DFT results

HSE06 gives hureaulite (Mn5(HPO4)2(PO4)2·4H2O) a theoretical band-gap energy of 5.03 eV. r²SCAN predicts that the Pd-Ga-Bi compound Pd4GaBi [Pmna] has a main component Vzz of the EFG tensor at Ga of -9.22 ×10²¹ V/m², an electric field gradient asymmetry η at the gallium nucleus of 0.55, an absolute value of the nuclear quadrupole coupling constant of gallium of 38.1 MHz, a maximum gallium nuclear quadrupole resonance (NQR) frequency of 20.0 MHz, a main component Vzz of the EFG tensor at Bi of 35.2 ×10²¹ V/m² and an electric field gradient asymmetry η at the bismuth nucleus of 0.65.